Calculated properties

- MgZn2BeO4 (space group I-42m): r²SCAN mean onsite force constant of the magnesium atoms 209 N/m, mean onsite force constant of the zinc atoms 193 N/m, mean onsite force constant of the beryllium atoms 215 N/m, mean onsite force constant of the oxygen atoms 233 N/m
- ZrIn2 (space group I41/amd): r²SCAN mean onsite force constant of the zirconium atoms 124 N/m, mean onsite force constant of the indium atoms 98 N/m